Calculated properties

We ran HSE06 on r²SCAN geometries on an O atom (bonded to 2 In and 1 Ga; 3.57 Å from the defect) at interstitial H (charge -1; as H on metal; nearest metals Zn at 1.6 Å, Ga at 1.8 Å, Ga at 2.7 Å, In at 3.1 Å and Ga at 3.3 Å) in amorphous InGaZnO4 (remark: such values missed their lab check; a learned potential made the glass; usually not the lowest form at this charge) and found that its C_Q(¹⁷O) is 4.79 MHz.

We ran r²SCAN on an O atom (bonded to 3 In; 3.68 Å from the defect) at interstitial H (charge +1; as a hydroxyl; nearest metals Ga at 2.5 Å, In at 2.6 Å, In at 2.6 Å, Zn at 2.8 Å and In at 2.9 Å) in amorphous In-Ga-Zn oxide (In:Ga:Zn = 2:1:1) (remark: such values missed their lab check; a learned potential made the glass; the sign means little, as η is near 1) and found that its C_Q(¹⁷O) is -1.90 MHz and its asymmetry parameter η of the electric field gradient tensor is 0.97.

We ran HSE06 on r²SCAN geometries on an O atom (bonded to 1 Ga and 2 Zn; 3.70 Å from the defect) at an O vacancy holding two H (charge +2; as one H on metal and a hydroxyl; the missing O was bonded to 1 In, 1 Ga and 2 Zn; nearest metals In at 2.0 Å, Zn at 2.2 Å, Zn at 2.4 Å, Ga at 2.6 Å and Zn at 3.5 Å) in amorphous InGaZnO_x (In/Ga/Zn molar ratio 1/1/2) (remark: such values missed their lab check; a learned potential made the glass; includes a lasting rearrangement of the glass) and found that its C_Q(¹⁷O) is 4.24 MHz.